First-principles data

According to rev-vdW-DF2, CH2C(O)CHO adsorbed on the Cu(111) surface has a minimum adsorbate–surface O–Cu distance of 2.07 Å, a longest carbon-hydrogen bond length in the adsorbate of 1.11 Å, a longest C-C bond length in the adsorbate of 1.47 Å and a longest carbon-oxygen bond length in the adsorbate of 1.34 Å.